Calculated properties

| compound | space group | case | theory | result |
|---|---|---|---|---|
| LuSbO3 | R3m | - | r2SCAN meta-GGA | cell volume per atom 16.8 Å³/atom |
| Pd5Eu | P6/mmm | +1% biaxial strain in the (0001) plane | PET-OMat-S (machine-learned potential) | E_strain 2.063 meV atom⁻¹; mean in-plane stress σ_∥ (positive = tensile) 1.728 GPa |